Simulation summary

Q: What does r2SCAN meta-GGA give for YTiNi in P4/nmm?
A: The electron-phonon interaction constant λ$_{el}$-ph is 0.49, the relative contribution of the three lowest phonon branches to λ is 36 %, the superconducting critical temperature T$_{c}$ is 0.98 K, the anisotropic T$_{c}$ is 1.1 K, the McMillan superconducting critical temperature is 1.1 K and the Tc (Allen-Dynes) is 1.2 K.

Task: estimate the PBEsol + spin-orbit coupling result for ScPtIn in P-62m.
Answer: electron-phonon interaction constant λ$_{el}$-ph 0.57, relative contribution of the three lowest phonon branches to λ 37 %, superconducting critical temperature T$_{c}$ 1.2 K, anisotropic T$_{c}$ 1.5 K, McMillan superconducting critical temperature 1.5 K and Tc (Allen-Dynes) 1.6 K

Task: estimate the r2SCAN meta-GGA result for In$_{4}$As$_{3}$S in I-42m.
Answer: electron-phonon interaction constant λ$_{el}$-ph 0.43, relative contribution of the three lowest phonon branches to λ 30 %, superconducting critical temperature T$_{c}$ 0.24 K, anisotropic T$_{c}$ 0.26 K, McMillan superconducting critical temperature 0.32 K and Tc (Allen-Dynes) 0.32 K

Task: estimate the GGA-PBEsol result for L12 Fe$_{3}$Ga.
Answer: electron-phonon mass enhancement parameter λ of minority-spin carriers 0.25 and electron–phonon transport coupling constant λ$_{tr}$ for minority-spin carriers 0.28

Q: What does PBEsol + spin-orbit coupling give for HfPdAs in P-62m?
A: The electron-phonon interaction constant λ$_{el}$-ph is 0.56, the relative contribution of the three lowest phonon branches to λ is 27 %, the superconducting critical temperature T$_{c}$ is 1.5 K, the anisotropic T$_{c}$ is 1.5 K, the McMillan superconducting critical temperature is 1.7 K and the Tc (Allen-Dynes) is 1.7 K.

Task: estimate the r2SCAN meta-GGA result for Sc$_{3}$P$_{2}$Te in P6$_{3}$/mmc.
Answer: electron-phonon interaction constant λ$_{el}$-ph 0.13, relative contribution of the three lowest phonon branches to λ 4 %, superconducting critical temperature T$_{c}$ 0.00 K, anisotropic T$_{c}$ 0.00 K, renormalized Sommerfeld coefficient γ$_{0}$(1 + λ$_{ep}$) 4.3 mJ/(K² mol of formula units) and D(E$_{F}$) including both spins 0.27 per eV per atom

Task: estimate the r2SCAN meta-GGA result for Ta4AlC3 in P63/mmc.
Answer: electron-phonon interaction constant λ$_{el}$-ph 0.55, relative contribution of the three lowest phonon branches to λ 13 %, superconducting critical temperature T$_{c}$ 2.7 K, anisotropic T$_{c}$ 3.0 K, McMillan superconducting critical temperature 3.2 K and Tc (Allen-Dynes) 3.3 K

Q: What does r2SCAN meta-GGA give for TaW in P21/m?
A: The electron-phonon interaction constant λ$_{el}$-ph is 0.43, the relative contribution of the three lowest phonon branches to λ is 39 %, the superconducting critical temperature T$_{c}$ is 0.45 K, the anisotropic T$_{c}$ is 0.53 K, the McMillan superconducting critical temperature is 0.54 K and the Tc (Allen-Dynes) is 0.55 K.

Task: estimate the r2SCAN meta-GGA result for epsilon-NiIn.
Answer: electron-phonon interaction constant λ$_{el}$-ph 0.18, relative contribution of the three lowest phonon branches to λ 18 %, superconducting critical temperature T$_{c}$ 0.00 K, anisotropic T$_{c}$ 0.00 K, renormalized Sommerfeld coefficient γ$_{0}$(1 + λ$_{ep}$) 2.3 mJ/(K² mol of formula units) and D(E$_{F}$) including both spins 0.41 per eV per atom

Task: estimate the r2SCAN meta-GGA result for Zr$_{4}$N$_{5}$ in C2/m.
Answer: electron-phonon interaction constant λ$_{el}$-ph 0.67, relative contribution of the three lowest phonon branches to λ 18 %, superconducting critical temperature T$_{c}$ 8.0 K, anisotropic T$_{c}$ 9.4 K, McMillan superconducting critical temperature 9.1 K and Tc (Allen-Dynes) 9.4 K

Task: estimate the r2SCAN meta-GGA result for Zr$_{3}$Rh$_{4}$ in R-3.
Answer: electron-phonon interaction constant λ$_{el}$-ph 0.84, relative contribution of the three lowest phonon branches to λ 47 %, superconducting critical temperature T$_{c}$ 3.1 K, anisotropic T$_{c}$ 3.4 K, McMillan superconducting critical temperature 3.5 K and Tc (Allen-Dynes) 3.7 K

Q: What does r2SCAN meta-GGA give for TiGa2 in I41/amd?
A: The electron-phonon interaction constant λ$_{el}$-ph is 0.21, the relative contribution of the three lowest phonon branches to λ is 11 %, the superconducting critical temperature T$_{c}$ is 0.00 K, the anisotropic T$_{c}$ is 0.00 K, the renormalized Sommerfeld coefficient γ$_{0}$(1 + λ$_{ep}$) is 2.5 mJ/(K² mol of formula units) and the D(E$_{F}$) including both spins is 0.29 per eV per atom.

Q: What does PBEsol + spin-orbit coupling give for Zr5Sn3N in P63/mcm?
A: The electron-phonon interaction constant λ$_{el}$-ph is 0.36, the relative contribution of the three lowest phonon branches to λ is 13 %, the superconducting critical temperature T$_{c}$ is 0.12 K, the anisotropic T$_{c}$ is 0.12 K, the McMillan superconducting critical temperature is 0.14 K and the Tc (Allen-Dynes) is 0.14 K.

Task: estimate the r2SCAN meta-GGA result for ScMgPd$_{2}$ in P4/mmm.
Answer: electron-phonon interaction constant λ$_{el}$-ph 0.24, relative contribution of the three lowest phonon branches to λ 52 %, superconducting critical temperature T$_{c}$ 0.00 K, anisotropic T$_{c}$ 0.00 K, renormalized Sommerfeld coefficient γ$_{0}$(1 + λ$_{ep}$) 4.9 mJ/(K² mol of formula units) and D(E$_{F}$) including both spins 0.42 per eV per atom

Task: estimate the r2SCAN meta-GGA result for NbPt$_{2}$ in Immm.
Answer: electron-phonon interaction constant λ$_{el}$-ph 0.43, relative contribution of the three lowest phonon branches to λ 37 %, superconducting critical temperature T$_{c}$ 0.47 K, anisotropic T$_{c}$ 0.66 K, McMillan superconducting critical temperature 0.53 K and Tc (Allen-Dynes) 0.54 K

Task: estimate the PBEsol + spin-orbit coupling result for HfZr$_{3}$N in Pm-3m.
Answer: electron-phonon interaction constant λ$_{el}$-ph 0.49, relative contribution of the three lowest phonon branches to λ 35 %, superconducting critical temperature T$_{c}$ 1.0 K, anisotropic T$_{c}$ 1.2 K, McMillan superconducting critical temperature 1.2 K and Tc (Allen-Dynes) 1.2 K